formula; space group; case; method; remark; result
two-atom system of uncharged Re and Bi in free space; -; lowest electronic state found, relative to the separate atoms; scalar-relativistic MP2; "not checked against measurements; lacks spin-orbit coupling, which matters here"; "pair potential V(r) at r = 2 Å 3.167 eV; pair potential V(r) at r = 2.2 Å -0.195 eV; pair potential V(r) at r = 2.4 Å -0.535 eV"
W in place of one Ni atom 0.3 Å below the Ni/Si-terminated NiSi(111) surface; -; axes b < a < c, W relaxes off the site; RPBE on rescaled rev-vdW-DF2 geometries; the same calculation in rev-vdW-DF2 missed its lab check on pure metals; "energy to replace one nickel atom with tungsten, using solid tungsten and ferromagnetic solid nickel as reservoirs 1.77 eV; ΔE_seg (this site minus the equivalent site at 4.0 Å depth) -0.02 eV"
TiSi2; Cmcm; 0.2 at.% excess Ti; PBEsol + transition-state theory with r2SCAN vibrations; "the same calculation in r2SCAN missed its lab check on diffusion in compounds; leaves out a mechanism that could be faster; a lower path may exist"; "activation energy for net-transport (not tracer) diffusion of Si along the a axis at 300 °C 0.97 eV; base-10 logarithm of the net-transport diffusion coefficient of silicon along [100], as distinct from its tracer value, in cm²/s at 100 °C -15.9; base-10 logarithm of the net-transport diffusion coefficient of silicon along [100], as distinct from its tracer value, in cm²/s at 300 °C -11.3; base-10 logarithm of the net-transport diffusion coefficient of silicon along [100], as distinct from its tracer value, in cm²/s at 400 °C -10.0"
the aqueous conversion of [HfCl2(H2O)5]²⁺ (distorted pentagonal bipyramidal, singlet) to [HfCl2(H2O)6]²⁺ (dodecahedral, singlet); -; balanced by liquid water; PBE0-D3(BJ)/SMD//B3LYP-D4 with no outer waters; not checked against measurements; standard-state Gibbs free energy change (25 °C) 4.3 kJ/mol
W(110)/TaN/W(110) heterostructure with bcc W and a melt-and-quench TaN layer of about 10 Å; -; the lowest in energy of 3 small samples, listed from the bottom up, close-packed rows parallel; RPBE; "the same calculation in r2SCAN missed its lab check; a learned potential made the glass"; "minimum rigid work of separation over all cuts 4.33 J/m²; relaxed work of separation at the weakest rigid cut 2.61 J/m²; unrelaxed separation work between the underlying W and the TaN 4.89 J/m²; unrelaxed work of separation of the TaN/upper W interface 4.88 J/m²"
Mg/Hf co-substituted wurtzite AlN with cation-site fractions of 8.33% Mg and 8.33% Hf; -; (0001) film at -3% biaxial strain, one quasi-random Al40Mg4Hf4N48 cell; r2SCAN+rVV10; -; "mean Z* of Al normal to the c axis 2.55 e; mean Z*33 of Al (3 ∥ c) 2.69 e; mean Z* of Mg normal to the c axis 1.83 e; mean Z*33 of Mg (3 ∥ c) 2.02 e; mean Z* of Hf normal to the c axis 3.58 e; mean Z*33 of Hf (3 ∥ c) 3.88 e"
vacancy formed by removing one surface Al atom from Al-terminated C2/m Al8Mo3(100); -; ideal cut, lowest-energy termination, cell with β = 101°; DFT-PBEsol; not checked against measurements; effective formation energy at 300 °C relative to the stoichiometric bulk crystal 0.74 eV
β-Ga2O3; C2/m; O vacancy, charge +2, on the Ga site with 4 O at 1.84 to 1.87 Å and the O site with 4 Ga at 1.87 to 2.08 Å, atom: O with 4 Ga at 1.89 to 2.06 Å, 2.1 Å from the defect; PBEsol ΔSCF on r2SCAN geometries; such values missed their lab check; "ΔEB(O 1s) relative to the same site in the perfect lattice 1.11 eV; O 1s XPS chemical shift vs. the mean of all oxygen sites in the defect-free crystal 0.89 eV"
amorphous TiO2 with 4.1 OH per nm²; -; "tricarbonyl(trimethylenemethane)ruthenium adsorbed on a full inhibitor layer of pyridine (bound by pyridine + H* → C5H6N*; 1.4 per nm²), 1.46 nm² cell"; r2SCAN+rVV10; "not checked against measurements; one patch of a glass that a learned potential made; the reference layer relaxed to a lower form"; adsorption energy for molecular (undissociated) adsorption, negative if favorable -0.75 eV
a-InGaZnO4 with OH coverage of 6.9 nm⁻²; -; "C atom (in C6H17N2OZr; bonded to 3 H and C; one of 2 alike) of the adsorbed product of the step O-Zr(NEtMe)3* + H2O → O-Zr(NEtMe)2(OH)* + HNEtMe (earlier: Zr(NEtMe)4 binds at O-H and loses NEtMe as HNEtMe), coverage 0.86 per nm²"; PBEsol ΔSCF on r2SCAN+rVV10 geometries; "its lab check passed, but had no case like this; one small patch, and a learned potential made the glass; the surface is metastable, as it has a lower form; the product may have lower forms"; BE(C 1s) relative to E_vac of the surface prior to adsorption (single-line experimental calibration) 289.61 eV
B-doped m-ZrO2 (P21/c), 6.25 cat% B, with 1.56% compensating O vacancies; -; stress-free, one quasi-random Zr30B2O63 cell; r2SCAN+rVV10; not checked against measurements; energy relative to the polar orthorhombic Pca2_1 phase -44.9 meV per formula unit
rhombohedral MoS2; -; Y-on-Mo substitution; r2SCAN+rVV10; -; "Bader charge of the Y atom in charge state -1 1.76 e; Bader charge of the Y atom in charge state -2 1.73 e; Bader charge of the Y atom in charge state -3 1.70 e"